First-principles data

We ran DFT-r2SCAN on Mn-doped Σ3 (112)[1-10] symmetric tilt grain boundary of fcc Rh (one impurity atom per 0.71 nm²) (remark: not checked against measurements) and found that its ΔE<sub>seg</sub>,FS from substitutional bulk Rh, minimum-energy site on either fracture surface, negative if bound is -0.39 eV.